First-principles data

compound  system  method  remark  reaction energy with the products still adsorbed, referenced to the separated reactants [eV]
hydroxylated monoclinic HfO2(-111) slab with a terminal OH density of 2.3 nm⁻² and a bridging OH density of 2.3 nm⁻²  reaction MoO2Cl2 → MoO2Cl* + Cl* at a full inhibitor layer of butanethiol (bound by BuSH + OH* → C4H9S* + H2O; 3.8 per nm²), less one molecule per cell,, 1.31 nm² supercell  HSE06-D3(BJ)//r2SCAN+rVV10  not checked against measurements; in the adsorbed product the ligand only bridges to the surface  -1.97
OCH3-terminated α-cristobalite SiO2(101) (4.9 OCH3/nm²)  reaction MoOCl4 → MoOCl4* (with its Mo=O added across a bond of the surface's Si, which opens), 1.63 nm² supercell  rev-vdW-DF2//r2SCAN+rVV10  not checked against measurements  1.12
clean (0001) surface of ruthenium  reaction HfCp2Me2 → C12H15Hf* + H* (by C-H scission; HfCp2Me2 = bis(cyclopentadienyl)dimethylhafnium) at a full inhibitor layer of butanethiol (bound by BuSH → C4H9S* + ½ H2; 5.7 per nm²), less one molecule per cell,, 1.57 nm² supercell  optB88-vdW//r2SCAN+rVV10  not checked against measurements; the inhibitors move aside, over an unknown barrier  0.58